GePdPt14 (Cmmm, #65) by DFT (r2SCAN) => Ge 4p orbital occupancy per atom 2.6, centre of gravity of the occupied Ge 4p states with respect to the Fermi energy -4.94 eV
Au6GaSi (P-1, #2) by DFT (r2SCAN) => Au 5d orbital occupancy per atom 9.7, centre of gravity of the occupied Au 5d states with respect to the Fermi energy -4.83 eV, Ga 4s orbital occupancy per atom 1.5, centre of gravity of the occupied Ga 4s states with respect to the Fermi energy -6.53 eV, Ga 4p orbital occupancy per atom 2.3, centre of gravity of the occupied Ga 4p states with respect to the Fermi energy -4.23 eV
Hf2Ni9Y (R-3m, #166) by DFT (r2SCAN) => Y 4d orbital occupancy per atom 2.3, centre of gravity of the occupied Y 4d states with respect to the Fermi energy -2.75 eV, Hf 5d orbital occupancy per atom 3.1, centre of gravity of the occupied Hf 5d states with respect to the Fermi energy -2.91 eV, Ni 3d orbital occupancy per atom 8.8, centre of gravity of the occupied Ni 3d states with respect to the Fermi energy -2.05 eV
CsDySe3Zn (Cmcm, #63) by r²SCAN+rVV10 => Cs 5p orbital occupancy per atom 6.0, barycentre of the filled part of the Cs 5p band referenced to the valence band edge Ev -7.94 eV, Dy 5d orbital occupancy per atom 1.9, Zn 3d orbital occupancy per atom 10, barycentre of the filled part of the Zn 3d band referenced to the valence band edge Ev -6.43 eV, Se 4p orbital occupancy per atom 4.9
C10H9N3OS (P-1) by r²SCAN+rVV10 => N 2p orbital occupancy per atom 3.6, barycentre of the filled part of the N 2p band referenced to the valence band edge Ev -6.20 eV, S 3p orbital occupancy per atom 4.4, barycentre of the filled part of the S 3p band referenced to the valence band edge Ev -1.18 eV
Y6As2TeS3 (C2/m) by DFT (r2SCAN) => Y 4d orbital occupancy per atom 2.1, As 4s orbital occupancy per atom 1.5, centre of gravity of the occupied As 4s states with respect to the Fermi energy -11.47 eV, As 4p orbital occupancy per atom 4.0, centre of gravity of the occupied As 4p states with respect to the Fermi energy -3.33 eV, Te 5s orbital occupancy per atom 1.6
GaNSc2V (P4/mmm, #123) by DFT (r2SCAN) => Sc 3d orbital occupancy per atom 1.8, centre of gravity of the occupied Sc 3d states with respect to the Fermi energy -2.38 eV, V 3d orbital occupancy per atom 3.7, centre of gravity of the occupied V 3d states with respect to the Fermi energy -1.55 eV, Ga 4s orbital occupancy per atom 1.2, centre of gravity of the occupied Ga 4s states with respect to the Fermi energy -6.69 eV
Br4Cs2I2Pt (I4/mmm, #139) by r²SCAN+rVV10 => Br 4p orbital occupancy per atom 5.4, barycentre of the filled part of the Br 4p band referenced to the valence band edge Ev -2.02 eV